r2SCAN predicts that Nb3Au in contact with amorphous SiO2 (remark: a learned potential made the glass) has an effective metal work function of 4.25 eV, a metal work function after separation from the dielectric of 4.21 eV and a W_sep (unrelaxed) of 1.15 J/m^2. r²SCAN+rVV10 with HSE06 band edges gives hexagonal InGaO3(10-12) covered by monoclinic Ag2SiS3(001) a valence band offset Ev(Ag2SiS3) − Ev(InGaO3) of 2.81 eV and a conduction band offset Ec(Ag2SiS3) − Ec(InGaO3) of 2.03 eV. r²SCAN+rVV10 gives cubic K2O(110) covered by cubic ZnSe(110), coincidence cell 3 a work per unit area to separate the interface into two free surfaces of 0.869 J/m^2, a shortest nearest-neighbor distance across the interface of 1.84 angstrom and an interfacial dipole of 2.67 eV. r²SCAN+rVV10 with HSE06 band edges predicts that the hexagonal WC(10-10)/trigonal La2O3(0001) interface (remark: this method failed a lab check: a barrier's change between two metals on one substrate) has an n-SBH of 3.23 eV and a p-SBH of 2.04 eV. r²SCAN+rVV10 predicts that cubic ScPtSb(100) covered by cubic MgO(100) has a work per unit area to separate the interface into two free surfaces of 0.599 J/m^2, a shortest nearest-neighbor distance across the interface of 2.29 angstrom and an interfacial dipole of -0.956 eV. r²SCAN+rVV10 gives rhombohedral RbTmO2(10-14) covered by hexagonal Mg(0001) a shortest nearest-neighbor distance across the interface of 2.01 angstrom and an interfacial dipole of 2.91 eV. r²SCAN+rVV10 with HSE06 band edges predicts that the orthorhombic Cr3C2(001)/orthorhombic La2TiO5(100) interface (remark: this method failed a lab check: a barrier's change between two metals on one substrate) has an n-SBH of 1.23 eV and a p-SBH of 3.87 eV. r²SCAN+rVV10 gives Fd-3m LiZn(100) on Fm-3m LuS(100) a work per unit area to separate the interface into two free surfaces of 0.995 J/m^2, a shortest nearest-neighbor distance across the interface of 2.48 angstrom and a ΔΦ (LiZn relative to LuS) of 0.994 eV. r²SCAN+rVV10 predicts that Fm-3m Cu(111) on P63/mmc MoS2(0001) has a shortest nearest-neighbor distance across the interface of 2.38 angstrom and an interfacial dipole of 0.417 eV. r²SCAN+rVV10 gives Ni(001) on SrO-ended SrTiO3(001) (remark: this method failed a lab check: a work of adhesion's change between two substrates) a reversible work per unit area to separate the interface into two free surfaces of 1.13 J/m^2, a work of adhesion (limited to the metal's work of cohesion) of 1.13 J/m^2 and a contact angle of 128 deg. HSE06 + spin-orbit coupling gives the InxGa1−xSb (x = 0.0625)–In0.125Al0.0625Ga0.8125Sb heterointerface, coherently strained to (001)-oriented GaSb a conduction band offset Ec(In0.125Al0.0625Ga0.8125Sb) − Ec(In0.0625Ga0.9375Sb) of 0.0402 eV, a valence band offset Ev(In0.0625Ga0.9375Sb) − Ev(In0.125Al0.0625Ga0.8125Sb) of -0.000701 eV, a calculated band gap of In0.0625Ga0.9375Sb of 0.499 eV and a calculated band gap of In0.125Al0.0625Ga0.8125Sb of 0.539 eV. r²SCAN+rVV10 predicts that rhombohedral Bi2Se3(0001) covered by cubic Pb(111) (remark: this method failed a lab check: work of separation) has a work per unit area to separate the interface into two free surfaces of 0.458 J/m^2. HSE06 with r²SCAN's spin-orbit shift predicts that the BN/PtSe2 vdW heterojunction has a calculated band gap of PtSe2 of 1.74 eV and a calculated band gap of BN of 5.65 eV. r²SCAN+rVV10 with HSE06 band edges gives cubic Si(110) covered by trigonal Se(10-10), coincidence cell 3 a valence band offset Ev(Se) − Ev(Si) of -0.100 eV and a conduction band offset Ec(Se) − Ec(Si) of 0.359 eV. r²SCAN+rVV10 predicts that cubic BAs(110) covered by cubic CdSe(110) has a work per unit area to separate the interface into two free surfaces of 0.793 J/m^2, a shortest nearest-neighbor distance across the interface of 2.08 angstrom and an interfacial dipole of -0.546 eV. r²SCAN with HSE06 band edges predicts that Mo3Sn in contact with amorphous Al2O3 (remark: a learned potential made the glass; doubtful) has a p-SBH of 4.14 eV. r²SCAN+rVV10 gives hexagonal Ru(0001) covered by cubic CuAu3(111), coincidence cell 2 a work per unit area to separate the interface into two free surfaces of 3.37 J/m^2, a shortest nearest-neighbor distance across the interface of 2.59 angstrom and a ΔΦ (CuAu3 relative to Ru) of 0.0506 eV. r²SCAN+rVV10 with HSE06 band edges predicts that tetragonal SnO2(100) covered by cubic TmN(100) (remark: 4f levels left out) has a valence band offset Ev(TmN) − Ev(SnO2) of 3.16 eV and a conduction band offset Ec(TmN) − Ec(SnO2) of 1.24 eV. r²SCAN+rVV10 predicts that Re(0001) on MgF2(100) has an equilibrium interfacial distance d0 of 2.29 angstrom. r²SCAN+rVV10 predicts that I4/mmm In(110) on P63/mmc Nb2AlC(10-10), fit 2 has a work per unit area to separate the interface into two free surfaces of 1.86 J/m^2, a shortest nearest-neighbor distance across the interface of 2.46 angstrom and a ΔΦ (In relative to Nb2AlC) of -0.100 eV. HSE06 + spin-orbit coupling gives the AlxGa1−xN (x = 0.1875)–AlxGa1−xN (x = 0.125) heterointerface, coherently strained to (0001)-oriented Al0.1875Ga0.8125N a conduction band offset Ec(Al0.125Ga0.875N) − Ec(Al0.1875Ga0.8125N) of -0.0704 eV, a calculated band gap of Al0.1875Ga0.8125N of 3.60 eV and a calculated band gap of Al0.125Ga0.875N of 3.50 eV. r²SCAN+rVV10 with HSE06 band edges gives P-3m1 HfS2(0001) on Pmn21 Cu2MgSiS4(010) a valence band offset Ev(HfS2) − Ev(Cu2MgSiS4) of -0.931 eV and a conduction band offset Ec(HfS2) − Ec(Cu2MgSiS4) of -2.19 eV. r²SCAN+rVV10 with HSE06 band edges predicts that the tetragonal HfSiS(001)/tetragonal AlInP2(100) [zincblende (110)] interface, coincidence cell 2 (remark: this method failed a lab check: a barrier's change between two metals on one substrate) has an n-SBH of 1.25 eV and a p-SBH of 0.935 eV. r²SCAN+rVV10 gives tetragonal MgF2(110) covered by hexagonal Mo2GaC(10-10) (remark: this method failed a lab check: work of separation) a work per unit area to separate the interface into two free surfaces of 0.706 J/m^2.